DFT results

* C10Cl4N4S4 (P2_1/c): HSE06+D3(BJ) theoretical bandgap 2.43 eV
* Ba3O7Sn2 (Cmmm), (100) biaxial strain, ε_∥ = -2.4%, ε_⊥ = 0: rigid-ion Morse (force field) energy relative to the unstrained structure 13.73 meV atom⁻¹, average of the two in-plane principal stresses (tension taken as positive) -6.684 GPa